DFT results

At the r²SCAN level, the cobalt nickel boride CoNi2B (Pnma, #62) shows an enthalpy of formation of -0.16 eV per atom. At the r2SCAN+D4 level, the (0001) surface of BiSe (R-3m) shows a WF of 5.69 eV. Measurements on MgO (Fm-3m) find a density of 3.58 g/cm³ (magnesia) and a cohesive energy of 998.57 kJ/mol (298 K). According to r2SCAN+rVV10, magnesium oxide (Fm-3m, #225) has a theoretical density of 3.62 g/cm^3, a formation energy with respect to competing phases of -1578 meV per atom and a cohesive energy per atom of 5.36 eV per atom. At the r²SCAN level, Y3IrC (Pnma) shows an enthalpy of formation of -0.58 eV per atom. At the HSEsol level, CsFGeO (Pna21, #33) shows a calculated min. direct gap of 3.96 eV, a calculated E_g (with SOC) of 3.95 eV, a theoretical density of 4.02 g/cm^3 and a formation energy with respect to competing phases of 67 meV per atom. In the lab, BaO (Fm-3m) shows a smallest direct gap of 3.98 eV (NaCl type, single crystal, 2 K, direct gap at X point) and a density of 6.09 g/cm³ (halite, calculated from molar volume). According to r2SCAN0, rock-salt barium oxide has a calculated min. direct gap of 4.23 eV, a theoretical density of 6.06 g/cm^3 and a formation energy with respect to competing phases of -532 meV per atom. At the r²SCAN level, the (114) surface plane of actinium copper silicide Ac3Cu4Si4 (Immm, #71) shows a surface energy σ of 1.06 J m⁻². According to r2SCAN+rVV10, the strontium cadmium arsenide SrCdAs2 (Pnma, #62) has a compression modulus of 48 GPa. At the r²SCAN level, K4MgWN4 (I222) shows a calculated band gap of 2.45 eV. At the GGA-PBEsol level, the (21-31) surface plane of hexagonal nickel antimonide (spin polarization neglected) shows a WF of 4.58 eV. According to r2SCAN+rVV10, the copper iron iodide Cu2FeI4 (I-4, #82) has a V/N of 30.3 Å3/atom. At the HSE level, In3Se2Te (P63cm, #185) shows a calculated band gap of 0.91 eV. According to r2SCAN+U, CuZnF5 (P21/c) has a compression modulus of 59 GPa. At the r²SCAN level, the (100) surface plane of olivine-type GeMg2S4 (against: water) shows an ionization energy (IE) calculated with a semilocal XC functional of 7.20 eV and a χ (semilocal DFT) of 4.42 eV. According to r²SCAN, Ga2GeNb2Si (Amm2, #38) has a compression modulus of 153 GPa. According to r²SCAN, the (001) surface plane of ruthenium rhodium germanide Ru2RhGe3 (P212121, #19) has a WF of 4.57 eV.